Formula  Case  Functional  Remark  Result
bare Mo(110)  reaction hexyne → C6H9* + H* (by C-H scission; hexyne = 3-hexyne), 1.12 nm² cell  optB88-vdW//r²SCAN+rVV10  not checked against measurements  reaction energy (from the separated reactants to the adsorbed products, with the surface annealed) -4.00 eV
CH₂NH* → CH₂* + NH* on Ru(101̄5)  -  RPBE//rev-vdW-DF2  not checked against measurements  reaction energy (each species adsorbed separately) -0.18 eV
amorphous SiO₂ surface bearing 4.1 OH groups per nm²  reaction O-[C3H9Si]* + Ir(acac)3 → O-Ir(acac)2* + [C3H9Si]acac (Ir(acac)3 = tris(acetylacetonato)iridium) at a full inhibitor layer of (dimethylamino)trimethylsilane (bound by SiMe3(NMe2) + H* → SiC3H9* + C2H7N; 2.8 per nm²), less one molecule per cell,, cell footprint 1.45 nm²  HSE06-D3(BJ)//r²SCAN+rVV10  not checked against measurements; one patch of a glass that a learned potential made; the slab has a lower form  reaction energy (from the separated reactants to the adsorbed products) 1.66 eV; reaction energy (from the separated reactants to the separated products) 2.41 eV
reaction BH₃* + F* → BH₂* + HF* on the Ir(111) surface  -  RPBE//rev-vdW-DF2  not checked against measurements  reaction energy (each species adsorbed separately) -0.12 eV
reaction RhO(chd)* → Rh(chd)* + O* on Rh(211)  chd: 1,3-cyclohexadiene  optB88-vdW//rev-vdW-DF2  this method puts whole depositions too far uphill  reaction energy (each species adsorbed separately) -0.38 eV
(0001) surface of β-Si₃N₄ with 6.0 OH and 6.0 NH groups per square nanometre  reaction O-[C3H9Si]* + MoO2Cl2 → O-MoOCl2(O[C3H9Si])* at a full inhibitor layer of (dimethylamino)trimethylsilane (bound by SiMe3(NMe2) + H* → SiC3H9* + C2H7N; 2.0 per nm²), less one molecule per cell,, cell footprint 1.50 nm²  optB88-vdW//r²SCAN+rVV10  not checked against measurements; the slab has a lower form  reaction energy (from the separated reactants to the adsorbed products) -0.47 eV
elementary step SiH₂F₂* → SiHF₂* + H* at the Co/Si-terminated (100) surface of CoSi  -  RPBE//rev-vdW-DF2  not checked against measurements  reaction energy (each species adsorbed separately) -0.04 eV
reaction cyclo[CH2CH2CHCHCH]* → CpH* + H* on Si-terminated hexagonal MoSi2(10-11)  -  RPBE//rev-vdW-DF2  not checked against measurements  reaction energy (each species adsorbed separately) -0.33 eV
*SiH₃OCH(CH₂N(CH₃)₂)(CH₃) → *SiH₂OCH(CH₂N(CH₃)₂)(CH₃) + *H over Cu(111)  -  RPBE//rev-vdW-DF2  not checked against measurements  reaction energy (each species adsorbed separately) 0.08 eV